Computed values

According to MACE-MPA-0 (machine-learned potential), orthorhombic Ir6CoGa5 in Immm has a frequency of the lowest Γ-point optical mode (negative values denote imaginary frequencies) of 62.98 cm⁻¹.
According to MACE-MPA-0 (machine-learned potential), rhombohedral Mg2Hf2Pt3 in R-3m has a frequency of the lowest Γ-point optical mode (negative values denote imaginary frequencies) of 67.63 cm⁻¹.
According to SevenNet-0 (machine-learned potential), rhombohedral InGa4N2As3 in R3m has a frequency of the lowest Γ-point optical mode (negative values denote imaginary frequencies) of 33.03 cm⁻¹.
According to EAM (force field), cubic MgPtPdAl in F-43m has a frequency of the lowest Γ-point optical mode (negative values denote imaginary frequencies) of 104.5 cm⁻¹.
At the SevenNet-l3i5+D3(BJ) (machine-learned potential) level, Zr2N2O in I4/mmm shows a frequency of the lowest Γ-point optical mode (negative values denote imaginary frequencies) of 146.1 cm⁻¹.
According to SevenNet-0 (machine-learned potential), trigonal ZrGe2O6 in P-31m has a frequency of the lowest Γ-point optical mode (negative values denote imaginary frequencies) of 165.2 cm⁻¹.
According to DFT (PBEsol), Ti10Sn7 in P-31m has a frequency of the lowest Γ-point optical mode (negative values denote imaginary frequencies) of 73.46 cm⁻¹.
According to DFT (PBEsol), orthorhombic PtNiCu3 in Imm2 has a frequency of the lowest Γ-point optical mode (negative values denote imaginary frequencies) of 89.92 cm⁻¹.
At the MACE-MPA-0 (machine-learned potential) level, tetragonal Ba5CaMg4 in P4/mmm shows a frequency of the lowest Γ-point optical mode (negative values denote imaginary frequencies) of 30.12 cm⁻¹.
According to DFT (PBEsol), Li2TaO3 in C2/m has a frequency of the lowest Γ-point optical mode (negative values denote imaginary frequencies) of 115.1 cm⁻¹.
According to DFT (PBEsol), monoclinic Sr5N2S2 in C2/m has a frequency of the lowest Γ-point optical mode (negative values denote imaginary frequencies) of 65.39 cm⁻¹.
At the DFT (PBEsol) level, tetragonal La4AgAl in P4/mmm shows a frequency of the lowest Γ-point optical mode (negative values denote imaginary frequencies) of 36.84 cm⁻¹.